Q: What does HSEsol give for the (10-10) facet of Ge2Pd3SiTi3 (P-62m) (film 22.6 angstroms in thickness)?
A: The density of states within about 0.2 eV of the Fermi energy is 0.323 states/eV per atom.

Q: What does PBEsol+D3(BJ) give for the (100) surface of Ca2PF (Pmmn) (9.6 Å film) (remark: doubtful: it includes the strain energy of another functional's geometry)?
A: The surface energy is 1.45 J/m^2.